First-principles data

HSE06 on r2SCAN geometries gives an O atom (bonded to 1 In, 1 Ga and 2 Zn; 3.82 Å from the defect) at interstitial H (charge +1; as a hydroxyl; nearest metals Zn at 2.5 Å, Ga at 2.5 Å, In at 2.6 Å, Zn at 2.6 Å and In at 2.9 Å) in amorphous form of InGaZnO4 (remark: such values missed their lab check; a learned potential made the glass; includes a lasting rearrangement of the glass) a quadrupole coupling C_Q of ¹⁷O of 4.52 MHz.